Compound; Case; Method; E_vac − E_VBM [eV]
WSSe; sheet; r2SCAN meta-GGA; 5.56
Bi1 La1 O1 S2; sheet; revPBE+D3(BJ); 5.15